Computed values

Within r2SCAN+rVV10, the delafossite KCeS2 (10-14) surface (outermost layer S, subsurface KCe) is found to have a moment within spheres of topmost atoms (Ce) of 0.99 μB.

the MoMn2B4 (112) surface (space group #71) (outermost layer B, subsurface MnB) was studied in r²SCAN, where its moment within spheres of topmost atoms (Mn) equals 2.91 μB.

Within r²SCAN, the ThCr2Si2-type LaCo2Si2 (103) surface (outermost layer Co, subsurface Si) is found to have a moment within spheres of topmost atoms (Co) of 1.43 μB.

Within r2SCAN+rVV10, the Rb2MnTe2 (010) surface (space group #72) (outermost layer Rb, subsurface Te) is found to have a moment within spheres of topmost atoms (Mn) of 4.31 μB.

the orthorhombic Ti3Sn (001) surface (outermost layer Ti3Sn, subsurface Ti3Sn) was studied in r²SCAN, where its moment within spheres of topmost atoms (Ti) equals 1.04 μB.

Within r²SCAN, the (010) surface of La2CoIrO6 (space group P21/c) (ending in 2 O over La) is found to have a moment within spheres of topmost atoms (Co) of 2.54 μB and a moment within spheres of topmost atoms (Ir) of 0.37 μB.

Within r²SCAN, the V2S3 (010) surface (space group #2) (outermost layer VS2, subsurface V2S2) is found to have a moment within spheres of topmost atoms (V) of 0.99 μB.

The (011) surface of CuCrZrS4 (space group Imma) (ending in half a plane of Cr over Cu) was studied in r²SCAN, where its moment within spheres of topmost atoms (Cr) equals 2.98 μB.

the Gd2Ti2O7 (010) surface (space group #36) (outermost layer O, subsurface Gd) was studied in r²SCAN, where its moment within spheres of topmost atoms (Gd) equals 6.88 μB.

Within r²SCAN, the EuAl3(BO3)4 (100) surface (space group #5) (outermost layer O, subsurface a half-occupied layer of O, AlB, a half-occupied layer of O and O) is found to have a moment within spheres of topmost atoms (Eu) of 6.01 μB.

the Cs3W2Cl9 (10-10) surface (space group #194) (outermost layer a half-occupied layer of CsCl, subsurface 2 Cl, CsW, Cl, 2 Cl, Cl, CsW, 2 Cl, CsCl and 2 Cl) was studied in r2SCAN+U+rVV10, where its moment within spheres of topmost atoms (W) equals 1.78 μB.

Within r²SCAN, the (111) surface of Heusler Ru2MnGa (space group Fm-3m) (ending in half a plane of Ga over Ru) is found to have a moment within spheres of topmost atoms (Mn) of 3.37 μB.